{"formula": "Ga2O3 in the amorphous state", "case": "O atom (bonded to 3 Ga; 3.82 Å from the defect) at an O vacancy (charge +2; the missing O was bonded to 3 Ga; nearest metals Ga at 2.4 Å, Ga at 2.7 Å, Ga at 2.8 Å, Ga at 3.0 Å and Ga at 3.0 Å)", "xc": "HSE06 on r2SCAN geometries", "remark": "such values missed their lab check; a learned potential made the glass", "quadrupole coupling C_Q of ¹⁷O [MHz]": 6.08}